We ran rev-vdW-DF2//r2SCAN+rVV10 on the reaction N-H* + HfCp(NMe2)3 → N-Hf(C5H5)(NMe2)2* + HNMe2 (HfCp(NMe2)3 = (cyclopentadienyl)tris(dimethylamido)hafnium) at a full inhibitor layer of acetylacetone (enol) (bound by Hacac + NH2* → C5H7O2* + NH3; 3.4 per nm²), less one molecule per cell, on a-Si<sub>3</sub>N<sub>4</sub> slab terminated by NH<sub>2</sub> (4.3 nm⁻²) and NH (4.3 nm⁻²) (slab cell with a surface area of 1.16 nm²) (remark: not checked against measurements; from a constrained structure, not a true saddle; its edge-sharing tetrahedra may be unusually reactive; one patch of a glass that a learned potential made; the slab has a lower form) and found that its transition-state energy (relative to the separated reactants) is 1.57 eV, its activation barrier (from the adsorbed state) is 2.35 eV and its shift of the transition-state energy by the inhibitor (inhibited less uninhibited surface, each at its best site) is 1.88 eV.
When the reaction O-H* + HfCp(NMe2)3 → O-Hf(C5H5)(NMe2)2* + HNMe2 (HfCp(NMe2)3 = (cyclopentadienyl)tris(dimethylamido)hafnium) at a full inhibitor layer of butyltrihydroxysilane (bound by Si(nBu)(OH)3 + H* → SiC4H11O2* + H2O; 2.8 per nm²) on amorphous SiO<sub>2</sub> with 4.1 OH/nm² (slab cell with a surface area of 1.45 nm²) is calculated with rev-vdW-DF2//r2SCAN+rVV10 (remark: not checked against measurements; an unconfirmed saddle; one patch of a glass that a learned potential made; the slab has a lower form), the transition-state energy (relative to the separated reactants) is 0.47 eV, the activation barrier (from the adsorbed state) is 1.35 eV and the shift of the transition-state energy by the inhibitor (inhibited less uninhibited surface, each at its best site) is 1.94 eV.